First-principles data

1. CoCp2 adsorbed on fluorinated bixbyite Y2O3(111), with 3.1 bridging F per nm², coverage 0.52 per nm², intact: ωB97M-V//r²SCAN+rVV10 (remark: not checked against measurements) adsorption energy E_ads (negative = exothermic) -1.29 eV
2. 4H-SiC(0001), with one OH on each top Si atom, ordered monolayer of the silanetriol C6H3F5O3Si (O-H* + R-Si(OH)3 → O-Si(OH)2R* + H2O, R = pentafluorophenyl): BEEF-vdW on rev-vdW-DF2 geometries (remark: this kind of calculation missed its lab check; on the hexagonally stacked one of this polytype's two terraces; the silanes aren't cross-linked) packing density with the lowest energy per molecule among 3.05, 3.49 and 4.07 3.05 molecules/nm²